Simulation summary

formula	symmetry	case	functional	remark	result	observed
Sn2S3Se	Cm	sheet, 1 layer	MS2	doubtful	electron affinity 5.05 eV	-
Nb6CN2	P-3m1, trigonal	C_i[0], 36-atom cell, from the pure elements	DFT-PBEsol	-	formation energy -0.55 eV	-
InGaPSb	R3m, rhombohedral	Ga_In[0], under -0.75% of biaxial strain in the (0001) plane (on the ordered crystal's own axes), 28-atom cell	revTPSS	-	calculated gap between filled and empty levels 0.022 eV	-
Ge5C3	P-43m, cubic	-	DFT-PBEsol	-	calculated gap between filled and empty levels 0.000 eV	-
ordered Mg0.25Zn0.75O (010)	Cm, monoclinic	4.9 Å film	RPBE	doubtful: it includes the strain energy of another functional's geometry	surface energy 1.15 J/m2	-
L12 TiCo3 (111)	Pm-3m, cubic	4.1 Å film	DFT-PBEsol	-	surface energy 2.61 J/m2	-
In3GaPSb3	Amm2, orthorhombic	-	PET-MAD-S 1.6+D3(BJ) (machine-learned potential)	-	volume 30.5 Å³/atom	-
lithium nitride hydride (001)	I41/a, tetragonal	9.8 Å film	HSE06@PBE	-	calculated band gap 1.89 eV	-
orthorhombic lithium thiogallate (010)	-	7.9 Å film	DFT-PBEsol	-	ionization potential 6.38 eV	-
TaVO5	Pnma, orthorhombic	Mo_Ta, 1 in 4	DFT-PBEsol	doubtful	net spin moment of the cell 0.279 μB; largest spin moment on one atom 0.122 μB	-
A-type lanthanum oxide	-	-	HSE06@PBE	-	calculated smallest direct gap 5.817 eV	La2O3 (C-form, Ia-3): optical gap 5.6 eV (film, onset of strong absorption, UV absorption edge)
AuAgAl (11-20)	R3m, rhombohedral	4.4 Å film	r2SCAN+rVV10	-	calculated band gap 0.00 eV	-